DFT results

S7 Se1 (space group P1) by rev-vdW-DF2 -> formation energy -0.08 eV/atom
Ta8Nb (space group I4/mmm) by r²SCAN -> volume 18.1 Å³/atom
Cu4ZrSnS6 (space group Cm) by r²SCAN -> mean distance from Sn to its 4 nearest neighbours 2.440 Å, mean distance from Zr to its 4 nearest neighbours 2.444 Å
Hf1 Mo1 N6 Ti4 (space group C2/m) by GGA-PBEsol -> formation energy -1.65 eV/atom
Al6 As1 N5 (space group P31m) by PET-OMAD-S (machine-learned potential) -> shear modulus (Hill average) 88.51 GPa, Young's modulus (Hill average) 225.1 GPa, highest zone-centre vibration of the computed cell 714.9 cm⁻¹, energy of mixing from AlN and AlAs in the P63mc structure 157.4 meV/atom, Poisson's ratio (Hill average) 0.272, longitudinal speed of sound in a polycrystal 8.925 km/s
Co1 Hf1 Si3 (space group Cmmm), (100) slab, 3.8 Å thick layer by HSE -> work function 4.79 eV
Y3AgIn5 (space group P31m), neutral In vacancy (12-fold site), 27-atom cell by r²SCAN+SOC -> density of states within about 0.4 eV of the Fermi level 0.408 states/eV per atom
Cs1 Hg3 Rb1 S8 Sn2 (space group P1) by r²SCAN -> shear modulus (Hill average) 6.56 GPa, Young's modulus (Hill average) 17.29 GPa, energy of mixing from Cs2Hg3Sn2S8 and Rb2Hg3Sn2S8 in the P-1 structure 0.718 meV/atom, Poisson's ratio (Hill average) 0.319, longitudinal speed of sound in a polycrystal 2.252 km/s, transverse speed of sound in a polycrystal 1.162 km/s
Hf3 Ni1 Sb2 Zr3 (space group P31m), neutral Ni_Hf, relative to the pure elements, supercell of 27 atoms by MS-B86bl (remark: doubtful: it includes the strain energy of another functional's geometry) -> formation energy 1.17 eV
In1 Pd3 (space group Pm-3m), Cu_In, x_Cu = 25% by PBEsol+DMFT -> largest lasting moment of a d shell in the paramagnet 0.041 μB, largest instantaneous moment of a d shell 0.660 μB
Al7 Co1 Ta2 Ti2 (space group Imm2), neutral V_Ti (site 1 of 2), periodic cell with 24 atoms by HSE -> density of states within about 0.4 eV of the Fermi level 0.318 states/eV per atom, spin polarisation near the Fermi level -0.09 %, net spin moment of the cell 3.286 μB, largest spin moment on one atom 1.939 μB
Cs1 F2 (space group I4/mmm) by LDA -> theoretical widest gap near the Fermi level 1.914 eV, theoretical gap between filled and empty levels 1.914 eV
Li2WPd9 (space group P4/mmm) by GGA-PBEsol -> density of states within about 0.4 eV of the Fermi level 0.812 states/eV per atom
S3 Se1 Te3 Zn7 (space group Cm) by r²SCAN -> density 5.102 g/cm³, mean distance to the nearest neighbour 2.422 Å, lattice constant a 29.13 Å, lattice constant b 4.066 Å, lattice constant c 5.691 Å, β of the conventional cell 101.3 °
Ge3 S1 Se4 Sn2 (space group Cm), Al_Sn (next to 6 Se), 1 of 6 replaced by GGA-PBEsol -> lattice constant a 6.910 Å, lattice constant b 3.999 Å, lattice constant c 16.50 Å, mean distance from the doped site to its 6 nearest neighbours 2.680 Å, change in volume per atom -2.140 %
HfPt2S3Se3, N substituting for S (site 2 of 3) in a sheet, 1 in 9 by r²SCAN -> substitution energy 3.26 eV
Co2 Cu5 Pt1 (space group Cmmm), neutral C_i, periodic cell with 32 atoms by GGA-PBEsol -> density of states within about 0.4 eV of the Fermi level 0.862 states/eV per atom, spin polarisation near the Fermi level -55.79 %, net spin moment of the cell 10.93 μB, largest spin moment on one atom 1.619 μB
S4 Se4 Sn3 Ta1 (space group Pm), As_Se (site 1 of 3), 1 of 8 replaced by HSE06+D3(BJ) -> density of states within about 0.4 eV of the Fermi level 0.122 states/eV per atom
Ca3 Ga1 Mg2 (space group Cmmm) by r²SCAN -> lattice constant a 5.297 Å, lattice constant b 16.08 Å, lattice constant c 8.040 Å, density 2.314 g/cm³, mean distance to the nearest neighbour 3.236 Å, shortest distance between two atoms 3.133 Å
CsCl-type neptunium arsenide (space group Pm-3m), (110) slab, 14.6 Å thick layer by MS-PBEl -> work function 3.64 eV
C2 Ta1 V1 (space group P3), Mo_Ta (site 3 of 3), 1 of 9 replaced by HSE -> density of states within about 0.4 eV of the Fermi level 0.345 states/eV per atom
Sc4BiAs2 (space group P21/m), neutral Bi vacancy, 28-atom cell by r²SCAN -> density of states within about 0.4 eV of the Fermi level 0.668 states/eV per atom
Pd2 Sn1 Ti2 (space group R-3m), (0001) slab, 4.7 Å thick layer by r²SCAN+SOC -> surface energy 1.72 J/m2
Cu1 Ni9 Si2 (space group P4/mmm), neutral V_Ni (site 4 of 4), periodic cell with 48 atoms by GGA-PBEsol -> density of states within about 0.4 eV of the Fermi level 1.076 states/eV per atom, spin polarisation near the Fermi level -19.47 %, net spin moment of the cell 6.898 μB, largest spin moment on one atom 0.368 μB